DFT (LDA) gives tetragonal LaRuMnSi2 (I-4m2, No. 119) a density of states within about 0.2 eV of the Fermi level of 0.836 states/eV per atom, a spin polarisation near the Fermi level of -37.46 % and a largest spin moment on one atom of 1.825 μB.
PBE0 predicts that trigonal Ba3Mg2Cu2Sb4 (P-3m1, No. 164) has a theoretical smallest direct gap of 1.895 eV.
SevenNet-0 (machine-learned potential) predicts that cubic Mo2CoGe (F-43m, No. 216) has a formation energy of -0.05 eV per atom.
BEEF-vdW gives NaHS (P21/m) a theoretical band gap of 3.36 eV.
DFT (PBEsol) predicts that hexagonal CdTe (P6422, No. 181) has a bulk modulus of 47 GPa. As measured, CdTe (F-43m) has a bulk modulus of 42.1 GPa.
hybrid DFT (HSE06) gives a sheet of ScSb3Se4Te2 (+3% uniaxial strain in its plane, at right angles to a shortest lattice vector, other dimensions held) a theoretical smallest direct gap of 1.706 eV.
OFR2 gives Pb2MgZnS4 (Pmmm) (on the lattice of Pb2MgZnSe4) a density of states within about 0.2 eV of the Fermi level of 0.133 states/eV per atom.
DFT (PBEsol) predicts that tetragonal MgMnSe2 (P-4m2, No. 115) has a volume of 25.3 Å³ per atom.
MACE-MPA-0 (machine-learned potential) gives La2Rh4FeAs3 (P-4m2) a shear modulus (Hill average) of 41.57 GPa, a Young's modulus (Hill average) of 112.7 GPa, an elastic constant C11 of 187.7 GPa, an elastic constant C12 of 86.85 GPa, an elastic constant C13 of 111.5 GPa and an elastic constant C33 of 180.9 GPa.
hybrid DFT (HSE06) gives monoclinic Cd4ZnHgSe5Te (Cm, No. 8) a volume of 29.1 Å³ per atom.
DFT (PBEsol) predicts that Fe3AlSiGe (P4/nmm) has a volume of 11.1 Å³ per atom.
BLYP gives cubic Sr2RuAlO6 (Fm-3m, No. 225) (ε_biax = +2% in the (001) plane) (remark: not the ground state) a density of states within about 0.2 eV of the Fermi level of 0.297 states/eV per atom, a spin polarisation near the Fermi level of 9.82 % and a largest spin moment on one atom of 1.464 μB.
RPA@r2SCAN predicts that tetragonal LiPtPd2 (P4/mmm, No. 123) has a formation energy of -0.29 eV per atom.
mBEEF predicts that monoclinic Rb2LaInO4 (P2/m, No. 10) has a volume of 17.9 Å³ per atom.
DFT (r2SCAN) gives tetragonal Zr6WPd (I4/mmm, No. 139) a density of states within about 0.2 eV of the Fermi level of 1.123 states/eV per atom, a shear modulus (Hill average) of 41.63 GPa, a Young's modulus (Hill average) of 111.3 GPa, an elastic constant C11 of 170.2 GPa, an elastic constant C12 of 92.75 GPa and an elastic constant C13 of 89.88 GPa.
PET-OMat-S+D3(BJ) (machine-learned potential) gives triclinic ordered CdMnS0.5Se1.5 (P1, No. 1) a formation energy of -0.52 eV per atom.
DFT (r2SCAN) gives orthorhombic AgAuAl (Amm2, No. 38) a density of states within about 0.4 eV of the Fermi level of 0.231 states/eV per atom and an energy relative to the Fmm2 order of 7.927 meV/atom.
vdW-DF-cx predicts that cubic IrO2 (Pa-3, No. 205) (ε_biax = +3% in the (001) plane) has a density of states within about 0.4 eV of the Fermi level of 0.640 states/eV per atom.
MS2 gives orthorhombic YScInN3 (Imm2, No. 44) (uniaxial [001] strain of +0.75%) a theoretical smallest direct gap of 1.790 eV.
r2SCAN+rVV10 gives monoclinic MoVPt2S8 (P2, No. 3) a magnetic moment of 0.08 μB per atom.
DFT (PBEsol) gives cubic La3Cu3Bi4 (I-43d, No. 220) (remark: doubtful: the gap is so narrow that the bands may be inverted) an electron effective mass of 0.25 electron masses.
PBE0-1/3 gives Cd3ZnSSe3 (P3m1) (-0.75% uniaxial strain along [1-100]) a theoretical smallest direct gap of 2.773 eV.
mTASK gives C10H4Cl2N2S (P-1) (at 3 GPa) (remark: doubtful) an electron effective mass of 1.95 electron masses.
hybrid DFT (HSE06) predicts that tetragonal In2ScPd3 (P4/mmm, No. 123) (remark: doubtful: it includes the strain energy of another functional's geometry) has a formation energy of -0.87 eV per atom.
DFT (PBEsol) predicts that rhombohedral AgAu (R-3m, No. 166) has a density of states within about 0.2 eV of the Fermi level of 0.272 states/eV per atom and a mean Fermi velocity of 13.41 10⁵ m/s.
DFT (PBEsol) predicts that InWN3 (Pmc21) (+2% biaxial strain in the (001) plane) has a median energy of the optical transitions of 3.532 eV, an energy relative to the unstrained cell of 5.528 meV/atom and a mean in-plane stress, positive in tension of 3.357 GPa.
hybrid DFT (HSE06) predicts that trigonal V2Fe (P-3m1, No. 164) (remark: doubtful: it includes the strain energy of another functional's geometry) has a formation energy of 0.17 eV per atom.
DFT (r2SCAN) predicts that cubic Ti6Ga2C (Fm-3m, No. 225) (remark: doubtful) has a volume of 15.2 Å³ per atom.
DFT (r2SCAN) predicts that TaNb3N4 (Cm) has a mean distance from the N site to its 6 nearest neighbours of 2.233 Å.
DFT (PBEsol) gives rhombohedral Gd2Rh3Al (R-3m, No. 166) (under an applied pressure of 5 GPa) a density of states within about 0.2 eV of the Fermi level of 0.450 states/eV per atom, a spin polarisation near the Fermi level of -1.22 % and a largest spin moment on one atom of 6.804 μB.
hybrid DFT (HSE06) gives tetragonal Nb2CoIrSi2 (P-4m2, No. 115) a volume of 15.7 Å³ per atom.
hybrid DFT (HSE06) gives rhombohedral ordered Cd0.375Hg0.125Zn0.5Se (R3m, No. 160) (under an applied pressure of 3 GPa) a theoretical smallest direct gap of 1.220 eV.